r2SCAN+rVV10 run on Mo3S5Se (P3m1), neutral S-on-Se antisite, 36-atom cell, from the pure elements finished: E_form = -0.6 eV